First-principles data

With DFT (PBE), we obtain for Cs2AgGaCl6 in P-3m1 (+1.6% uniaxial strain along [0001]) an average electron effective mass of 0.73 m_0.
With DFT (PBE), we obtain for orthorhombic Ge4SSeTe2 in Pmm2 a crystallographic density D_x of 5.410 g/cc, an avg. NN distance r_NN of 2.701 angstrom, a unit cell dimension a of 4.035 angstrom, a b-axis lattice constant of 5.851 angstrom, a lattice constant c of 8.537 angstrom and an average distance from the Ge site to its 6 nearest neighbors of 2.948 angstrom.
With mBJ, we obtain for rhombohedral In2GaAlO6 in R3 (-1% uniaxial strain along [0001]) (remark: doubtful: the differences between the cells may be largely numerical noise or rounding) an average electron effective mass of 0.33 m_0.
Calculations on a 2D sheet of Hf2Zr2Se3S5 (+3% biaxial strain in its plane) with PET-OMAD-S (machine-learned potential) yield a strain energy per atom of 16.58 meV per atom and an average in-plane stress (tensile positive) of 2.180 N/m.
Calculations on a 2D sheet of In6TeSSe4 (+1.6% uniaxial strain in its plane, at right angles to a shortest lattice vector) with PBE+rVV10L (remark: doubtful) yield an electron affinity of 4.43 eV.
With EAM (force field), we obtain for Au7Cu in C2/m (+2% biaxial strain in the (100) plane) an atomic volume of 16.2 Å3/atom.
Calculations on L21 Ni2MnSn with DFT (PBEsol) yield an average DOS within approximately ±0.2 eV of the Fermi level of 0.657 states/eV per atom, an average electron speed at the Fermi level of 4.358 10⁵ m/s, a spin polarization ratio near the Fermi energy of -28.25 % and a highest spin moment of any atom of 3.356 μB.
When unstrained SnS2 (CdI2 type (C6), P-3m1) is measured, the smallest direct gap is 2.88 eV (direct transition, optical absorption). With r2SCAN+D3(BJ), we obtain for 1T-SnS2 (+1.5% shear strain between [11-20] and [1-100]) a computed lowest direct band-gap energy E_dir of 2.240 eV.
With rigid-ion Morse (force field), we obtain for rhombohedral ZrTiO4 in R-3m an elastic modulus C44 of 226.3 GPa, a Poisson's ratio (Voigt–Reuss–Hill average) of 0.331, a polycrystalline P-wave velocity of 8.573 km s⁻¹, a polycrystalline transverse sound velocity of 4.305 km s⁻¹ and a Debye temperature (elastic) of 656.0 K.
With rSCAN, we obtain for tetragonal LiCuF2 in P4/mmm (remark: doubtful) an average DOS within approximately ±0.2 eV of the Fermi level of 0.102 states/eV per atom.
Calculations on tetragonal YInP2 in P4/mmm with rVV10 yield a computed E_gap of 0.00 eV.
With DFT (PBEsol), we obtain for α-Nb2C in Pnma (+1.6% uniaxial strain along [010], other dimensions held) an avg. NN distance r_NN of 2.178 angstrom, a minimum first-shell coordination distance d_min of Nb of 2.178 angstrom and a maximum first-shell bond length around niobium of 2.217 angstrom.
With r2SCAN+D4, we obtain for Mg3Na2P2S in P4/mmm an average DOS within approximately ±0.2 eV of the Fermi level of 0.167 states/eV per atom.
With DFT (PBEsol), we obtain for B3SbN2As2 in P3m1 (on the lattice of B3AlN2As2) an avg. NN distance r_NN of 1.731 angstrom and an average distance from the Sb site to its 3 nearest neighbors of 2.163 angstrom.
Calculations on monoclinic YSc2GaN4 in Cm with DFT (PBEsol) yield a formation enthalpy of -1.48 eV atom⁻¹.
With MACE-MPA-0 (machine-learned potential), we obtain for tetragonal GeGa2Te4 in I-4m2 (remark: without LO-TO splitting) a highest Γ-point phonon frequency of 154 cm^-1.